DFT results

r²SCAN+rVV10 run on Au2BaTe2 (I4_1/amd) finished: computed bandgap = 1.25 eV
r²SCAN run on PdIr3Ba2Sb4 (P-4m2) finished: ratio of absorption cross-section to particle volume for a small sphere suspended in water at wavelengths of 400 to 700 nm = 26 μm²/μm³, ratio of absorption cross-section to particle volume for a small sphere suspended in water at wavelengths of 700 to 1350 nm = 7.4 μm²/μm³
r²SCAN+rVV10 run on vacancy-ordered double perovskite Cs2TeCl6 finished: heat of formation = -1.61 eV per atom
r²SCAN run on Ca5Sr7Ba (Imm2) finished: resistivity–mean free path product along the worst axis = 103 ×10⁻¹⁶ Ω m², transport spin polarization P_t = 8 %